With DD-RSH-CAM, we obtain for gold substituting for hafnium in polar orthorhombic HfO₂ [No. 29] a zero-phonon transition energy for electron capture by the q = -1 defect of 3.66 eV, a Franck–Condon shift for electron capture at charge -1 of 1.53 eV, an average phonon energy ⟨ħω⟩ for electron trapping at a defect of charge -1 of 76 meV, a Huang–Rhys factor (lower bound) for electron capture in the -1 charge state of 20.2, a classical barrier for electron capture by multiphonon emission at a center of charge -1 of 0.74 eV and a vertical emission energy for radiative electron capture by the -1 state of 2.13 eV.
With rev-vdW-DF2//r²SCAN+rVV10, we obtain for the reaction Si(nPr)(OMe)3 → C6H15O3Si* + H* (by C-H scission; Si(nPr)(OMe)3 = trimethoxy(propyl)silane) on pristine Pt(111) (1.07 nm² cell) (remark: r2SCAN+rVV10 missed its lab check on barriers; its electronic state is in doubt) an ETS − EIS, with the adsorbed state as initial state (IS) of 0.82 eV and a transition-state energy relative to the separated reactants of -0.26 eV.
With PBEsol, we obtain for silicon-doped ZrO₂, monoclinic P21/c polymorph, 18.8% cation-site doping (stress-free, one quasi-random Zr26Si6O64 cell) (remark: the monoclinic phase is strongly distorted; a more distorted form of the stress-free monoclinic phase is lower) a mean static relative permittivity at constant strain of 20.7, a lowest eigenvalue of the clamped static dielectric tensor of 17.8, a median principal value of the static relative permittivity tensor, constant strain of 21.0 and a greatest principal value of the static relative permittivity tensor at zero strain change of 23.2.
With ωB97X-D3(BJ), we obtain for gaseous B(NHMe)3 (name: tris(methylamino)borane) a B(center)–N(ligand) distance of 1.432 angstrom and an angle subtended at B by two N atoms of 120 degrees.
Calculations on a single F-for-Ni substitution 0.2 Å under the mixed Al–Ni termination of NiAl(110) (F relaxes off the site) with r²SCAN+rVV10 on rescaled rev-vdW-DF2 geometries (remark: the same calculation in rev-vdW-DF2 missed its lab check on pure metals) yield a ΔE_sub for μ(F) = E(HF gas) − ½ E(H₂ gas) and μ(Ni) = E(FM solid Ni) of -0.61 eV and a segregation energy E_seg with respect to the same type of site at a depth of 4.2 Å (negative if this site is favoured) of -2.45 eV.
With r2SCAN, we obtain for Si dissolved in hexagonal NbN [No. 187] (rich limits set by the pure elements or spontaneous vacancies, ignoring other compounds) (remark: not checked against measurements) an activation energy for interstitial diffusion at equilibrium under Nb-rich conditions, referenced to the most stable site of 7.25 eV and an activation energy for interstitial diffusion at equilibrium under N-rich conditions, referenced to the most stable site of 8.65 eV.
Calculations on the H₂SO₄-assisted Si(OH)₃-NHSiH₃ + H2O reaction (aqueous Si–N cleavage, silicon nitride cluster model) (3 further explicit waters, etchant at 1 mol/L, its parts already together, associative path) with ωB97M-V/SMD//B3LYP-D4 (remark: this method missed its lab check) yield a Gibbs energy change ΔG for forming the prereaction complex from the separated reactants at 25 °C of 22.8 kJ/mol, a ΔG of the adduct intermediate with respect to the separate reactants at 25 °C of 4.7 kJ/mol, a ΔG_TS2 (Si-N breaking + H transfer, T = 25 °C, relative to the free reactants) of 28.2 kJ/mol and a relative Gibbs energy of the post-reaction complex (25 °C, separated reactants as zero) of -31.7 kJ/mol.
With PBEsol + Boltzmann transport with a constant mean free path, we obtain for KAu4Sn2 [I-4c2] (r2SCAN structure) (remark: the same calculation in r2SCAN missed its lab check) a normal Hall coefficient at 295 K (low field along a, negative for n-type conduction) of -3.62 ×10⁻¹⁰ m³/C, an ordinary weak-field Hall coefficient at 295 K with the field along the c axis (negative for electron-like carriers) of 9.98 ×10⁻¹⁰ m³/C and an ordinary Hall coefficient R0 in the weak-field limit at 295 K, averaged over directions (negative for electron-like carriers) of 0.916 ×10⁻¹⁰ m³/C.
With r²SCAN+rVV10, we obtain for EtSH adsorbed on bare NiSi(010), in the setting Pnma, whose b is the shortest axis (coverage 0.89 per nm², intact) (remark: the thin slab distorts; the surface is metastable, as it has a lower form; at best metastable, as a reacted form is lower in r2SCAN+rVV10) a net atoms-in-molecules (Bader) charge on the adsorbate of 0.07 e and a ΔΦ_ads of -0.90 eV.
With rev-vdW-DF2//r²SCAN+rVV10, we obtain for the reaction HfI4 → HfI3* + I* at a full inhibitor layer of bis(dimethylamino)dimethylsilane (bound by SiMe2(NMe2)2 → SiC4H12N* + C2H6N*; 1.3 per nm²), less one molecule per cell, on pristine W(110) (1.48 nm² cell) (remark: not checked against measurements) a transition-state energy relative to the separated reactants of -4.12 eV, a ΔETS, inhibited minus uninhibited surface, each at its best site of 0.59 eV and a ΔE, separated reactants → adsorbed products of -4.31 eV.
With r2SCAN, we obtain for V_ZnH_2 near the interface of amorphous HfO₂ on amorphous InGaZn₄O₇ (2.2 Å into the amorphous InGaZn4O7 from interface 1) (remark: one site in one model; includes a wider rearrangement of the stack; not checked against measurements) an E_bind (>0 if bound) with respect to 2 separate H_i at 5.8 Å inside a-InGaZn₄O₇, EF at the a-InGaZn₄O₇ mid-gap of 1.69 eV and a dissociation energy into 2 separate interstitial H atoms 5.8 Å into amorphous InGaZn₄O₇ (positive if bound), Fermi level at the conduction band minimum of amorphous InGaZn₄O₇ of 1.69 eV.
With r²SCAN+rVV10, we obtain for GaCl3 adsorbed on Si(100)-(2×1), with one H on each dimer atom (coverage 0.85 per nm², intact) (remark: at best metastable, as a reacted form is lower in r2SCAN+rVV10) a surface deformation energy of 0.11 eV, an adsorbate strain energy (distortion/interaction analysis) of 0.19 eV, an adsorbate-surface interaction energy E_int at the adsorbed geometry of -0.97 eV, a non-local van der Waals contribution to the adsorption energy of -0.32 eV, a zero-point vibrational energy difference upon adsorption of 0.02 eV and a highest harmonic wavenumber of the adsorbate of 438 cm⁻¹.
With scalar-relativistic ωB97M-V, we obtain for the Al + Br system (two neutral atoms in free space) (lowest electronic state found, relative to the separate atoms) (remark: not checked against measurements) an interatomic potential at 1.1 Å of 56.89 eV, an interatomic potential at 1.2 Å of 37.95 eV, an interatomic potential at 1.3 Å of 24.36 eV, an interatomic potential at 1.4 Å of 14.70 eV, an interatomic potential at 1.5 Å of 7.963 eV and an interatomic potential at 1.6 Å of 3.350 eV.
Calculations on a free-standing (101) film of 8 cation layers cut from polar orthorhombic (Pca21) ZrO2 (polar axis c, at +1.5% biaxial strain, bare) with r²SCAN+rVV10 (remark: not checked against measurements; it may have no barrier to the lower form; only metastable) yield an effective coordination number in cation layer 1, counted from the positively polarized surface of 5.0, an effective coordination number in cation layer 2, counted from the positively polarized surface of 6.5, an effective coordination number in cation layer 3, counted from the positively polarized surface of 6.7, an effective coordination number in cation layer 4, counted from the positively polarized surface of 6.4, an effective coordination number in cation layer 5, counted from the positively polarized surface of 6.4 and an effective coordination number in cation layer 6, counted from the positively polarized surface of 6.2.
With PBE0-D3(BJ)//ωB97X-D3(BJ), we obtain for gaseous Mo(O)Me⁻ (triplet, anion of: methyloxomolybdenum) (remark: the singlet is spin-contaminated, so the true gap is probably about twice this; a ground state's spin is unsure) a singlet–triplet electronic energy gap (ES − ET) of 0.25 eV.
Calculations on the gas-phase dissociative electron attachment e⁻ + MoO2Cl → MoOCl + O⁻ with CCSD(T)//ωB97X-D3(BJ) (remark: not checked against measurements; some of this molecule's thresholds have a large triples correction) yield a thermodynamic energy threshold E_thr at 0 K of 4.93 eV.
With transition-state theory on rev-vdW-DF2//r²SCAN+rVV10 (no better than guessing on published processes), we obtain for the initial uptake of RuO4 after the inhibitor hexanethiol (100 Pa; a full layer wherever it stays) on bare Cu(111) versus methylated amorphous SiO₂ (a model of SiOCH), with 2.8 Si-CH₃ and 1.4 OH per nm² (precursor at 10 Pa) (remark: this method missed its lab check on sticking probabilities; first steps on ideal surfaces, not a film's selectivity; one patch of a glass that a learned potential made; the slab may have a lower form; this approach missed its lab check on selectivity; uptake on Cu(111) is rough; uptake on SiOCH may be too low) a log10 of the uptake rate ratio of Cu(111) to SiOCH at 150 °C of -5.6 and a log10 of the uptake rate ratio of Cu(111) to SiOCH at 250 °C of -4.4.
Calculations on an O atom (bonded to 4 Zn; 2.97 Å from the defect) at an O vacancy holding one H (charge -1; as H on metal; the missing O was bonded to 4 Zn; nearest metals Zn at 1.8 Å, Zn at 1.9 Å, Zn at 2.4 Å, Zn at 2.6 Å and Zn at 3.2 Å) in amorphous ternary oxide containing indium and zinc in a mole ratio of 1 to 5 with r2SCAN (remark: such values missed their lab check; a learned potential made the glass; it may ionize in a larger cell; metals trap two of the electrons, and in HSE06 such forms are almost never as stable as charge +1; the sign means little, as η is near 1) yield a ¹⁷O NMR quadrupolar coupling parameter C_Q of 2.14 MHz and an electric-field-gradient (EFG) asymmetry η of 0.96.
With ωB97M-V//PBE0-D3(BJ), we obtain for the gas-phase reaction Ni(acac)2 + HF → NiF(acac) + Hacac (acac: acetylacetonato) (remark: not checked against measurements; the saddle lies below the separated products; unsure, as CCSD(T) disagrees; spin-contaminated; a ground state's spin is unsure; the products need a change of spin; the barrier from the reactants' complex may be much higher) an enthalpy of activation at 298 K (one step, relative to separated reactants) of 32.4 kJ/mol, an activation Gibbs energy ΔG‡ at 298 K and 1 bar for a single step, with separated reactants as the zero of energy of 70 kJ/mol, an activation Gibbs energy ΔG‡ at 500 K and 1 bar for a single step, with separated reactants as the zero of energy of 97 kJ/mol and an activation Gibbs energy ΔG‡ at 700 K and 1 bar for a single step, with separated reactants as the zero of energy of 124 kJ/mol.
With rev-vdW-DF2, we obtain for CH on the (110) surface of molybdenum precovered with 10.7 oxygen atoms per nm² (1.12 nm² cell) (remark: the layer has a lower arrangement that the search missed) a shortest adsorbate-to-substrate C–Mo bond distance of 2.10 angstrom and a r(C–H) within the adsorbate of 1.11 angstrom.
With r²SCAN + SOC, we obtain for orthorhombic LuRuGe [No. 62] (r2SCAN structure, axes b < a < c) a ρ₀λ product along a (constant mean free path approximation) of 29.5 ×10⁻¹⁶ Ω m², a (ρ₀λ)_b, constant mean free path of 10.2 ×10⁻¹⁶ Ω m², a resistivity–mean free path product for transport along c, constant-λ approximation of 15.3 ×10⁻¹⁶ Ω m² and a ρ·λ (constant-MFP model, with ρ taken as 3/Tr σ) of 15.2 ×10⁻¹⁶ Ω m².
Calculations on one H2O molecule on free-standing graphene with a divacancy whose 4 rim atoms are replaced by O with RPBE-D3(0) on r²SCAN+rVV10 geometries (remark: r2SCAN+rVV10 missed its lab check on the few such cases measured) yield a physisorption energy (negative if bound) of -0.221 eV.
With rev-vdW-DF2, we obtain for the reaction SiH2Cl2* → SiHCl2* + H* on Si-terminated ZrSi2(021) (axes c < a < b) (remark: this method missed its lab check) an activation barrier relative to the adsorbed reactant of 0.10 eV and an ETS relative to the gas-phase reactant of -0.37 eV.
Calculations on tetragonal CaCu₄P₂ [No. 136] (r2SCAN structure) with HSE06 + Boltzmann transport with a constant relaxation time (remark: the same calculation in r2SCAN missed its lab check on Hall coefficients for a constant mean free path; so anisotropic that a polycrystal's value can lie far from the mean) yield a normal Hall coefficient at 295 K (low field along a, negative for n-type conduction) of 5.88 ×10⁻¹⁰ m³/C, an ordinary weak-field Hall coefficient at 295 K with the field along the c axis (negative for electron-like carriers) of -22.8 ×10⁻¹⁰ m³/C and an ordinary Hall coefficient R0 in the weak-field limit at 295 K, averaged over directions (negative for electron-like carriers) of -3.67 ×10⁻¹⁰ m³/C.
With harmonic transition-state theory on RPBE//rev-vdW-DF2, we obtain for the reaction CH2CHCO* + O* → CHCHCO* + OH* on Rh(111) a base-10 logarithm of the per-site forward rate constant in s⁻¹ at 200 °C and unit coverages of -1.3, a base-10 logarithm of the per-site forward rate constant in s⁻¹ at 300 °C and unit coverages of 1.3, a base-10 logarithm of the per-site forward rate constant in s⁻¹ at 400 °C and unit coverages of 3.1 and a lg(k_rev/s⁻¹) at 300 °C, site-normalised, unit coverages of 4.1.
Calculations on wurtzite GaN with Lu on 8.33% of the cation sites ((0001) film at +2% biaxial strain, one quasi-random Ga44Lu4N48 cell) with PBEsol (remark: not checked against measurements) yield an a of 3.290 angstrom and a unit-cell dimension along the c axis of 5.148 angstrom.
With PBEsol on r²SCAN+rVV10 geometries, we obtain for perovskite (SrTiO₃)_8 containing 3 substitutional Ba at Sr positions (one quasi-random cell, stress-free, space group Cm, pseudocubic axes a ≤ b ≤ c) (remark: not checked against measurements) a ⟨Z*aa⟩ of Ba of 2.75 e, an average Z*bb(Ba) of 2.78 e, a mean Ba Born charge Z* parallel to the c axis of 2.78 e, a ⟨Z*aa⟩ of Sr of 2.58 e, an average Z*bb(Sr) of 2.57 e and a mean Sr Born charge Z* parallel to the c axis of 2.57 e.
With HSE06+rVV10 on r²SCAN+rVV10 geometries, we obtain for one Mg atom on free-standing graphene with a single C vacancy whose 3 rim atoms are replaced by N (remark: the same calculation in r2SCAN+rVV10 missed its lab check) an Eb at the lowest-energy site, relative to the free atom (positive = bound) of 3.60 eV, an energy of the transition state for crossing the sheet, with the free atom as zero of -1.58 eV, a lowest-energy-site energy with respect to an adatom on the pristine monolayer of -3.43 eV and a transition-state energy for passing through the sheet, relative to an adatom on the pristine sheet of -1.41 eV.
With detailed balance with unit sticking on optB88-vdW//rev-vdW-DF2, we obtain for the CH₃C(O)NCH₂ adsorbate on Cu(111) (remark: the same calculation in rev-vdW-DF2 missed its lab check on binding energies) a log10 k_des (s⁻¹) at 200 °C of 5.2, a log10 k_des (s⁻¹) at 300 °C of 7.5 and a log10 k_des (s⁻¹) at 400 °C of 9.1.
With r²SCAN ΔSCF, we obtain for an N atom (bonded to 4 Ti at 1.98 to 2.18 Å; 2.2 Å from the defect's centre; in the electrode's outer plane) at a Ti vacancy (in the electrode's outer plane) in a stack of monoclinic ZrO₂(010) sandwiched between TiN(001) electrodes with an excess of 5.5 O atoms/nm² (remark: atoms' shifts narrowly missed their lab check; one small model of the interface; includes a wider rearrangement of the stack; atoms move off their sites) a N 1s core-level shift relative to the same atom in the defect-free structure of -0.50 eV.
With r²SCAN-D4//ωB97X-D3(BJ), we obtain for the gas-phase dissociative ionization e⁻ + AlMe2(OSiH3) → AlMe(OSiH3)⁺ + CH3 + 2 e⁻ (remark: not checked against measurements) a thermodynamic energy threshold E_thr at 0 K of 9.95 eV.
Calculations on interstitial chlorine in cubic RhAl [No. 221] (most stable site, Cl next to 2 Al and 4 Rh, Cl taken from HCl with release of H2) with PBEsol on rescaled r²SCAN geometries (remark: not checked against measurements; the small cell strains the interstitial, raising its energy) yield a heat of solution without zero-point correction of 7.62 eV and a heat of solution with the ZPE correction calculated in r2SCAN of 7.64 eV.